Calculated properties

Calculations on CdC$_2$H$_3$PO$_3$·H$_2$O [Pmn2$_1$] with r2SCAN+rVV10 and r2SCAN yield an α$_e$ of 4.05, a stabilisation energy of the electron polaron of 174 meV, a valence-band Fröhlich constant of 6.59 and a ⟨ħω_LO⟩ of 39 meV.
With r²SCAN, we obtain for NaAlP$_2$S$_6$ [Fdd2] (at 600 K) a median group velocity v$_g$ of the heat carriers in the most thermally resistive direction of 1.6 km/s and a τ$_{median}$ of heat carriers along the axis of smallest κ of 4.2 ps.
Calculations on MgRh$_6$P$_4$ [P$\bar{6}$m2] with r²SCAN yield a ΔH$_f$ of -0.81 eV per atom.
With r2SCAN with spin–orbit coupling, we obtain for hole carriers in BaTiO$_3$ [C222$_1$] a peak relaxation-time-normalized power factor at 300 K with S at least 100 μV K⁻¹ in absolute value of 6.6 ×10¹⁰ W/(m K² s).